Task: estimate the ωB97M-V/SMD//B3LYP-D4 result for the reaction of HCl with ScF2(H2O)–NHSc(OH)2(H2O) (model compound for ScN) that cleaves the Sc–N linkage in aqueous solution (3 more waters included explicitly, 1 mol dm⁻³ etchant with its components already associated, metal first takes up the new ligand) (remark: this method missed its lab check; the metal has fewer neighbors than in many solids, so may react far more easily than its film; the metal may hold too few waters; ωB97M-V's barriers on metals are below measured ones; forms with a further bridge, which can be much lower, were left out).
Answer: ΔE‡_elec(gas) contribution to ΔG‡ (25 °C) 57.9 kJ/mol, continuum solvation component of the Gibbs free energy barrier at 25 °C -0.2 kJ/mol, ZPE part of the Gibbs barrier (25 °C) -3.2 kJ/mol, ΔH‡_thermal (25 °C, excl. ZPE) -4.2 kJ/mol and ΔG‡ − ΔH‡ at 25 °C (entropic term, −TΔS‡) 9.2 kJ/mol

Task: estimate the DFT-HSE06 result for defect complex of an oxygen vacancy and an added hydrogen atom near the a-ZrO2/a-Al2O3 heterointerface (0.9 angstroms inside the Al2O3 (amorphous) from interface 1) (remark: one site in one model; includes a wider rearrangement of the stack; a nearby site is lower; a lower state of another sort isn't counted; not checked against measurements).
Answer: detachment energy of hydrogen as a free atom, with the charge state staying at +1 3.57 eV

Q: What does DD-RSH-CAM give for F at the Sb position in ordered AlSb0.75As0.25 [No. 215] (atomically ordered alloy) (remark: a charge may not be stable)?
A: The lower limit of the stable charge states is -2 e.

Task: estimate the r2SCAN+rVV10 result for the reaction Zn-O + H2S → Zn-SH + H-O of one molecule with one Zn-O bond in InGaZnO4 in the amorphous state (at one 1.97 Å bond picked for a low transition state and for a low product, with the attacked Zn bonded to 4 O, and the leaving O to 2 Zn and 2 In at angles of 84°, 113° and 166° to the bond) (remark: a learned potential made the glass; the attacked bond doesn't fully break).
Answer: calculated E_LUMO − E_HOMO at Γ for the TS cell 1.31 eV and calculated HOMO–LUMO gap of the product cell at Γ 1.07 eV

Task: estimate the RPBE//rev-vdW-DF2 result for HCOOH adsorbed on Mo(110) already carrying 1.7 (CH3)3CN adsorbates per square nanometre (surface cell area 1.75 nm²) (remark: the same calculation in rev-vdW-DF2 missed its lab check on clean surfaces).
Answer: E_ads (negative if bound) -0.64 eV

Q: What does PBEsol ΔSCF on r2SCAN+rVV10 geometries give for an F atom (bonded to Si of the surface) of reacted BF3 (split into BF2 (on N and Si) and F (on Si)) on clean β-Si3N4(0001) slab (adsorption density 0.67 nm⁻²) (remark: not checked against measurements; the surface is metastable, as it has a lower form; other products may be lower)?
A: The F 1s XPS chemical shift referenced to the F atom bonded to B in the free BF3 molecule is -2.88 eV.

Q: What does DFT-PBEsol give for interstitial B at the Al-terminated θ-CuAl2(001)/Ta-terminated WC-type TaN(0001) coincidence interface (one solute per 1.08 nm² of interface, lattice-matched at 3:15 surface cells with a 15° twist, mismatch strain of 0.1% and -3.7% taken up by TaN) (remark: the same calculation in r2SCAN missed its lab check; an idealized interface, with no sites tried inside the TaN; the fracture surfaces are metastable; may depend strongly on the coverage; the conductor would break within itself first)?
A: The Rice-Wang change in work of separation per solute atom, solute on the TaN fracture surface (negative if embrittling) is 0.04 eV.

Q: What does r2SCAN+rVV10 give for the band of the twist of CH2 bonded to C and N (one mode per cell) at the reacting site after the step Si-H* + Hf(NEtMe)4 → Si-NEtMe* + HfH(NEtMe)3 on Si(100)-(2×1), with one H on each dimer atom (1.2 nm² cell) (remark: not checked against measurements; the product may have lower forms)?
A: The infrared band strength per cell for out-of-plane polarisation is 0.5 km/mol.

Q: What does harmonic transition-state theory on rev-vdW-DF2 give for the reaction Rh(C2H4)2(Cp)* + H* → Rh(C2H4)2* + CpH* on Rh(211) precovered with 11.2 H per nm² (surface cell area 1.78 nm²) (remark: this method missed its lab check on clean surfaces' barriers; an adsorbate's ring lies on the surface, and has nearly left its metal; an adsorbed state may be short-lived; only an estimate, as no saddle converged; may be too fast, as any rise to the separated fragments isn't counted)?
A: The common logarithm of the rate constant of the forward reaction in s⁻¹ per site, at 200 °C and unit coverages is 6.6, the common logarithm of the rate constant of the forward reaction in s⁻¹ per site, at 300 °C and unit coverages is 7.9 and the common logarithm of the rate constant of the forward reaction in s⁻¹ per site, at 400 °C and unit coverages is 8.8.

Q: What does DFT-r2SCAN give for Si-site Ta impurity at the basal 90° Shockley partial dislocation with C core in silicon carbide (SiC) [No. 186] (4H polytype, Burgers vector 1/3⟨1-100⟩, line along ⟨11-20⟩, glide plane (0001), core structure: glide set, with the single-period reconstruction, one defect per 12.3 Å of line)?
A: The distance between Ta and its closest neighboring atom at the core, charge 0 is 1.93 Å, the Loewdin partial charge of the tantalum atom at the dislocation core, for overall defect charge 0 is 1.20 e, the Hirshfeld magnetic moment of Ta at the dislocation core in charge state 0 is 0.06 Bohr magnetons, the separation between the most favourable binding site and the centre of the dislocation core in charge state 0 is 1.5 Å and the Voronoi excess volume, before segregation, of its most favourable core site at charge 0 is 2.1 %.

Task: estimate the optB88-vdW//rev-vdW-DF2 result for the reaction Zr(CH3O)(MeCp)2(CH3)* → Zr(CH3O)(MeCp)2* + CH3* on Si-terminated ZrSi2(021) (axes c < a < b) (remark: this method puts whole depositions too far uphill).
Answer: reaction energy for separately adsorbed reactants and products -1.10 eV

Q: What does r2SCAN+rVV10 give for antipolar o-ZrO2 (Pbca) with uncompensated V_O on 3.12% of O sites (lattice-matched to the (111) plane of the polar phase at +2% biaxial strain, in its own lowest-energy orientation, Zr32O62 supercell) (remark: not checked against measurements)?
A: The energy above the polar Pca2_1 film is -3.6 meV per formula unit.

Q: What does HISS + transition-state theory with a kT/h prefactor give for an O vacancy near the interface of SiO2 deposited on the polar faces of GaN (6.1 Å into the amorphous SiO2 from interface 1, the Ga face, (0001), of GaN against SiO2, total charge 0, reaction: Si-Si + H2 → Si-H + H-Si) (remark: one path at one site in one model; may include a change elsewhere in the stack; not checked against measurements)?
A: The decadic logarithm of the forward rate constant in 1/s, corrected for zero-point energy, at 125 °C is -13.4, the decadic logarithm of the forward rate constant in 1/s, corrected for zero-point energy, at 400 °C is -2.4, the base-10 logarithm of the reverse rate constant (s⁻¹) including zero-point energy at 125 °C is -37.4 and the base-10 logarithm of the reverse rate constant (s⁻¹) including zero-point energy at 400 °C is -16.6.

Q: What does RPBE//rev-vdW-DF2 give for the reaction Ni(tmeda)* → Ni* + tmeda* on Al-terminated Ni2Al3(10-11) (tmeda: tetramethylethylenediamine) (remark: the surface itself rearranges)?
A: The activation energy from the adsorbed reactant is 1.44 eV.

Q: What does PBEsol on HSE06 geometries give for La on Zr's site in ZrSiO4 [I41/amd] (charge +1, spin 1, about C1 symmetry, nucleus: La with 8 O at 2.30 to 2.60 Å, part of the defect, 4.86 Å from the atom with the most spin) (remark: the defect's images may have set the spin's place; the isotropic part lacks core polarization)?
A: The A_iso(¹³⁹La) is -5.03 MHz and the anisotropic ¹³⁹La hyperfine coupling constant b (A∥ = a + 2b) is 7.26 MHz.

Q: What does r2SCAN+rVV10 give for the band of the skeletal bend at C bonded to O and Ru (mixed with the skeletal bend at Ru bonded to three Al and six C; symmetric Ru-C stretch of C bonded to O and Ru; the 2nd highest in wavenumber of 3 such; 2 modes per cell) at the reacting site after the step Ru(dmbd)(CO)3 → Ru(dmbd)(CO)2* + CO* (dmbd = 2,3-dimethylbutadiene) on Al(111) with no preadsorbed species (cell area 1.1 nm²) (remark: the product may have lower forms)?
A: The band composition (share of the assigned motion) is 39 %.

Q: What does r2SCAN molecular dynamics give for the recoil ejection of OH from the surface of initially bare amorphous HfO2, then modified (added HF: 2.5 per nm²) (kick along the outward normal to the group OH as a whole, which has 3 O-Hf bonds to the surface and whose O lies 1.76 Å below the highest atom, 1.19 nm² cell at 0 K, one trajectory after a recoil of 8.592 eV) (remark: a learned potential made the glass)?
A: The strongest force attracting the OH species back towards the surface is 4.12 eV/Å, the vertical displacement of OH at maximum force is 0.97 Å, the ejection angle from the surface normal as the OH clears the surface is 25 °, the in-plane translational energy of OH on leaving the surface is 0.22 eV, the ro-vibrational KE of OH upon detachment from the surface is 0.22 eV and the E_kin of the slab at the instant the ejected OH clears the surface is 0.79 eV.

Task: estimate the rev-vdW-DF2 result for HCOO adsorbed on Ir(100) (surface cell area 1.19 nm²).
Answer: eΦ at an adsorbate coverage of 0.8 per nm² 5.36 eV, mean net charge per adsorbate from Bader analysis, coverage 0.8 per nm² -0.47 e, eΦ at an adsorbate coverage of 2.5 per nm² 4.67 eV, mean net charge per adsorbate from Bader analysis, coverage 2.5 per nm² -0.49 e, eΦ at an adsorbate coverage of 3.4 per nm² 4.40 eV and mean net charge per adsorbate from Bader analysis, coverage 3.4 per nm² -0.50 e

Task: estimate the RPBE result for migration of carbon in the plane of the coincidence interface between Cu(111) and the N-terminated (111) face of TiN (4:3 surface unit cells, twist angle 30°, in-plane strain in TiN of -2.4% and -2.4%) (remark: the same calculation in r2SCAN missed its lab check; an idealized interface).
Answer: carbon interstitial migration energy in the [-101] direction 0.84 eV and carbon interstitial migration energy in the [1-21] direction 0.84 eV

Task: estimate the r2SCAN+rVV10 result for the reaction Si-O + NH3 → Si-NH2 + H-O of one molecule with one Si-O bond in amorphous Hf2Si2O5N2 (at one 1.65 Å bond picked as typical, with the attacked Si bonded to 2 O and 2 N, and the leaving O to 1 Si and 2 Hf at angles of 85° and 133° to the bond) (remark: barely checked against measurements; a learned potential made the glass; other bonds change too; probably about 0.2 eV too low, to judge by coupled cluster on molecules; the search is unsure in glasses with a metal; the highest of 2 saddles; includes a lasting rearrangement of the glass; a higher saddle may lie on the way).
Answer: TS energy (relative to the isolated molecule and bare glass) 2.96 eV

Task: estimate the r2SCAN+rVV10//rev-vdW-DF2 result for the reaction AlCl3* → AlCl2* + Cl* on Al-terminated γ-TiAl(110) precovered with 17.5 Al per nm² (surface cell area 1.37 nm²) (remark: the same calculation in rev-vdW-DF2 missed its lab check on clean surfaces' barriers; the slab's lower magnetic state isn't used).
Answer: activation energy from the adsorbed reactant 0.23 eV, transition-state energy relative to the gas-phase reactant -1.29 eV and ETS(covered) − ETS(clean), both relative to the gas phase 0.56 eV

Task: estimate the ωB97M-V//r2SCAN+rVV10 result for the ligand transfer F* + SiF3Cl → Cl* + SiF4, which hands Cl to a top Zn atom (originally bonded to 4 F and 1 O) on fluorinated wurtzite ZnO(10-10), with 11.9 F per nm² (1.34 nm² cell) (remark: r2SCAN+rVV10 missed its lab check on barriers; a higher saddle may lie on the way; other bonds change too; the product has a lower form; the saddle covers only a later part of the step; the saddle may be that of another motion; the surface is metastable, as it has a lower form).
Answer: overall barrier height with desorption, max(Ej − Ei) for state j after state i 1.02 eV

Q: What does rev-vdW-DF2 give for Hf(CH3O)(MeCp)2 adsorbed on Hf/N-terminated HfN(100)?
A: The largest C-C bond length inside the adsorbate is 1.50 Å, the internal Hf-O bond length of the adsorbate is 2.20 Å and the internal C-O bond length of the adsorbate is 1.41 Å.

Task: estimate the DFT-HSE06 result for Ta at the Ga position in luzonite-type Ga0.75Al0.25As (atomically ordered alloy) (remark: spin-orbit coupling matters here, and is left out; less sure for a partly filled d or f shell).
Answer: transition level ε(+/0) measured from the VBM 0.72 eV and transition level ε(+/0) measured down from the CBM 0.95 eV